- tetragonal Be$_{12}$Ta (I4/mmm): r2SCAN meta-GGA density of states within about 0.4 eV of the Fermi energy 0.180 states/eV per atom
- Sr2MgIn3 (Cm): DFT (PBEsol) calculated bandgap 0.00 eV
- Ga8P7Sb (I-42m), +1.6% biaxial strain in the (001) plane, other dimensions held: r2SCAN meta-GGA CBM effective mass 0.14 mₑ
- YAl2GaN4 (Cmmm): DD-r2SCANH calculated direct gap E$_{g}$,dir 3.808 eV